formula; space group; case; method; remark; result
Ir(111) (clean surface); -; O atom (bonded to 3 Ir of the surface) of the adsorbed product of the step OH* → O* + H* (earlier: OH is adsorbed alone), adsorbed at a surface density of 0.98 × 10¹⁴ per cm²; r²SCAN ΔSCF on r²SCAN+rVV10 geometries; "not checked against measurements; the product may have lower forms"; "XPS chemical shift of O 1s vs. O bonded to 2 H in H2O(g) (adsorbate-free surface work function added) -4.22 eV; initial-state O 1s binding energy shift (vs. O bound to 2 H in gaseous H2O, work function of the adsorbate-free surface added) 2.42 eV; final-state (FS) term of the O 1s CLS (ref. O bound to 2 H in H2O gas, adsorbate-free surface WF added) -6.64 eV"
hydroxylated m-ZrO2(001), bridging OH 7.5 nm⁻²; -; etch step *Zr + *OH + HF(g) + H2O(g) → *Zr-F + H2O(g) + H2O(g) (HF turning OH into H2O, with H2O as the proton's relay), simulation cell of 1.07 nm²; RPBE//r²SCAN+rVV10; not checked against measurements; "E(slab with both reactants co-adsorbed) − E(slab) − ΣE(isolated molecules) -0.51 eV; E_rxn (non-interacting products minus non-interacting reactants) -0.27 eV; ΔEr for the most favorable site identified (isolated reactants → isolated products) -0.59 eV; reaction energy from separated reactants to adsorbed products -0.35 eV"
Ge(111):H with a single H on every topmost Ge atom; -; adsorbed product of the step Ge-H* + Hf(NMe2)4 → Ge-Hf(NMe2)3* + HNMe2, adsorbed at a surface density of 0.80 × 10¹⁴ per cm²; r²SCAN on r²SCAN+rVV10 geometries; the product may have lower forms; vacuum-level shift upon adsorption (vs. the adsorbate-free surface) -0.97 eV
first transition state in the aqueous oxidation of the Si-Si bond of Si(SiH3)(OH)2-SiH3 (a cluster model of silicon) by HO2⁻; -; "2 further explicit waters, etchant at 1 mol/L, multistep oxidation; at this point: Si-O forms"; ωB97M-V/SMD//B3LYP-D4; -; "Wiberg bond index of the Si–Si bond to the leaving group 0.90; partial charge on the central Si from IAO population analysis 1.11 e; IAO charge on the leaving Si 0.29 e; Si-O Wiberg bond order (forming bond) 0.20"
monoclinic HfO2; P21/c, no. 14; Ta substituting for Hf complexed with Sn substituting for Hf (TaHf–SnHf), spin-polarized, total moment 1 μB at charge state 0 and 0 μB at charge state -1; HISS + one-dimensional multiphonon theory with HSE06 coupling; "one charge is never the lowest (negative U); such values missed their lab check badly, and real capture can be far faster"; σn (direct multiphonon, 300 K, q = 0) 1.7e-15 cm²
HfZrO4; Pc, no. 7; Ta substituting for Hf complexed with La substituting for Hf (TaHf–LaHf), polar orthorhombic phase, Hf and Zr in alternate (001) planes, charge +1, spin 1/2, about C1 symmetry, nucleus: Zr with 7 O at 2.03 to 2.29 Å, 4.03 Å from the atom with the most spin; PBEsol on HSE06 geometries; "a lower, rearranged state exists; the isotropic part is numerically unsure by about 3 MHz; the isotropic part lacks core polarization"; a_iso(⁹¹Zr) -8.52 MHz
third transition state in the aqueous cleavage of the Si-N bond of Si(NH2)(OH)2-N(SiH3)2 (a cluster model of silicon nitride) by H3PO4 with H3O⁺; -; "3 further explicit waters, etchant at 1 mol/L, its parts already together, associative path; at this point: Si-N breaks"; B3LYP-D4/C-PCM; -; "internuclear distance of the scissile Si–N bond to the leaving group 2.527 Å; imaginary frequency (absolute value) 161 cm^-1"
tetragonal (P42/nmc) ZrO2:N,Cl with anion-site concentrations of 3.12% N and 3.12% Cl; -; no external stress, supercell composition Zr32O60N2Cl2; HSE06 on r²SCAN+rVV10 geometries; "the same calculation in r2SCAN+rVV10 missed its lab check; the tetragonal cell is distorted, and is tetragonal only on average"; total energy difference with respect to the polar Pca2_1 polymorph 25.2 meV per formula unit
the gas-phase dissociative electron attachment e⁻ + InCl2(iPr-amd) → InCl2 + iPr-amd⁻; -; iPr-amd: N,N'-diisopropylacetamidinato; B2GP-PLYP-D3(BJ)//ωB97X-D3(BJ); not checked against measurements; thermodynamic energy threshold E_thr at 0 K 1.87 eV
H_i in the interfacial region of HfO2 on Ge(001); -; 0.5 Å into the Ge from interface 2, the lower (001) face of Ge against HfO2, bonded to 1 O at charge +1, bonded to 1 O at charge -1, Fermi level at the VBM of Ge, against H2 molecules; r2SCAN meta-GGA; "one site in one model; the H stays a proton, with its electrons on the stack's own atoms; its depth differs with its charge; not checked against measurements"; formation energy for a defect charge of -1 -0.04 eV
a-InGaZnO (In:Ga:Zn = 1:3:6); -; "O atom (bonded to 4 Zn; 2.82 Å from the defect) at interstitial H (charge -1; as a hydroxyl; nearest metals Zn at 2.4 Å, Ga at 2.4 Å, Ga at 2.6 Å, Ga at 2.8 Å and Zn at 3.1 Å)"; LAK on r²SCAN geometries; "such values missed their lab check; a learned potential made the glass; metals trap two of the electrons, and in HSE06 such forms are almost never as stable as charge +1"; ¹⁷O NMR quadrupolar coupling parameter C_Q -1.86 MHz
AlN; -; Sc substituting for Al complexed with Ca substituting for Al (ScAl–CaAl), 0 charge state, S = 1/2, symmetry close to C1; r²SCAN on HSE06 geometries; -; "net unpaired spin on all aluminum atoms combined -0.01 electrons; net unpaired spin on all calcium atoms combined 0.05 electrons; net unpaired spin on all nitrogen atoms combined 0.96 electrons; net unpaired spin on all scandium atoms combined 0.00 electrons"